DFT results

r2SCAN run on rhombohedral C3Li2N6Zr in #167 finished: calculated density = 2.70 g/cm³, cohesive energy = 5.73 eV per atom
r2SCAN run on orthorhombic Nd2O3S2Ti in #71 finished: calculated density = 5.60 g/cm³, energy relative to competing phases = 157 meV/atom
r²SCAN+rVV10 run on orthorhombic AsI2In3Se2 in #44 finished: calculated density = 5.18 g/cm³, energy relative to competing phases = 11 meV/atom, cohesive energy = 2.99 eV per atom
r²SCAN+rVV10 run on monoclinic BiS5SbZr in #8 finished: calculated density = 4.57 g/cm³, energy relative to competing phases = 67 meV/atom, cohesive energy = 4.19 eV per atom